{"compound": "oxygen vacancy near the Al2O3/Al0.25Ga0.75N(0001) interface", "system": "3.0 Å into the amorphous Al2O3 from interface 1, the Ga face, (0001), of Al0.25Ga0.75N against Al2O3, at a site bonded to 4 Al", "method": "HSE06 hybrid DFT", "remark": "one site in one model; a lower structure may be missing; this method missed its lab check", "Et − Ev (+2/+1), Al0.25Ga0.75N [eV]": 3.22, "depth of the (+2/+1) level below the Al0.25Ga0.75N conduction band minimum [eV]": 0.49, "(+2/+1) charge transition level above the VBM of amorphous Al2O3 [eV]": 3.69, "Ec − E(+2/+1), amorphous Al2O3 [eV]": 1.75}
{"compound": "Ga dangling bond (backed by three N) with Si in place of the Ga near the interface of SiO2 on the polar faces of Al0.25Ga0.75N", "system": "0.6 Å into the Al0.25Ga0.75N from interface 1, the metal face, (0001), of Al0.25Ga0.75N against SiO2", "method": "HISS", "remark": "one site in one model; a metastable level in HSE06; the defect moves or rebonds away from this site; the same calculation in HSE06 missed its lab check", "Et − Ev (0/-1), Al0.25Ga0.75N [eV]": 4.41}
{"compound": "N3≡Al• dangling bond near the Si3N4/polar Al0.25Ga0.75N interfaces", "system": "0.7 Å into the Al0.25Ga0.75N from interface 1, the metal face, (0001), of Al0.25Ga0.75N against Si3N4", "method": "r2SCAN meta-GGA", "remark": "one site in one model; the same calculation in HSE06 failed its lab check on Si and SiC", "Et − Ev (+1/0), Al0.25Ga0.75N [eV]": 2.52}
{"compound": "an N vacancy near the interface of pseudomorphic Al0.25Ga0.75N on GaN(0001)", "system": "4.1 Å into the Al0.25Ga0.75N from interface 2, the N face, (000-1), of GaN against Al0.25Ga0.75N, at a site bonded to 1 Al + 3 Ga", "method": "HSE06 hybrid DFT", "remark": "one site in one model; this method missed its lab check", "Et − Ev (+1/0), Al0.25Ga0.75N [eV]": 3.34, "depth of the (+1/0) level below the Al0.25Ga0.75N conduction band minimum [eV]": 0.38}